Simulation summary

Task: estimate the r²SCAN result for Ca2Ni4ZnP3 (space group P-4m2).
Answer: colour CIELAB (L*) 78, colour CIELAB (a*) -2, colour CIELAB (b*) 11 and colour CIELAB (C*) 11

Q: What does r²SCAN give for the Ca-Au-Ga compound Ca2Au9Ga3 (space group C222)?
A: The colour CIELAB (L*) is 87, the colour CIELAB (a*) is -1, the colour CIELAB (b*) is 7 and the colour CIELAB (C*) is 7.